DFT results

Formula & Case & Method & Remark & Smallest W-Ru spacing around the W solute [Å] & Q$_{Bader}$(W solute) [e] & W solute Voronoi volume [Å³] \\
\hline
W at the coincidence interface of Ru(0001) with Ta-terminated WC-type TaN(0001) & most stable site, one solute atom per 1.01 nm², matched at 16:13 surface cells, rotated by 13.9°, TaN strained by 2.2% and 2.2% & r²SCAN & an idealized interface, with no sites tried inside the TaN & 2.61 & 0.91 & 13.8 \\